Computed values

Formula, Space group, Case, Functional, Remark, Result
ZnCd2MgO4, #74, -, LDA, doubtful: it includes the strain energy of another functional's geometry, formation energy -1.63 eV/atom
Nb2PdS4Se2, #12, "uniaxial [010] strain of +1%, laterally clamped", r2SCAN+D3(BJ), -, D(E) averaged from about 0.2 eV below to about 0.2 eV above EF 0.168 states/eV per atom; energy difference ΔE with respect to the unstrained lattice 1.021 meV/atom; applied uniaxial stress (σ > 0 for tension) 1.558 GPa
Ni4Co4AsP3, #107, 5 GPa, r2SCAN-L, -, D(E) averaged from about 0.4 eV below to about 0.4 eV above EF 0.377 states/eV per atom
TiW, #131, -, PBEsol, -, D(E) averaged from about 0.2 eV below to about 0.2 eV above EF 1.076 states/eV per atom
LuScCu2O2S2, P4mm, -, r2SCAN, doubtful, electron band mass 0.38 mₑ
PbCaTe2, #166, -, PET-OMat-S (machine-learned potential), without LO-TO splitting, highest optical phonon frequency at Γ 168 cm-1
TiPd2O6, P-31m, -, r2SCAN, doubtful, hole effective mass mh* harmonically averaged over directions 1.915 mₑ
Al2Ga4P3As3, #115, -, PET-OMat-S (machine-learned potential), -, formation energy -0.43 eV/atom